1. AmZr7O16 [P1]: r2SCAN volume 12 Å³ per atom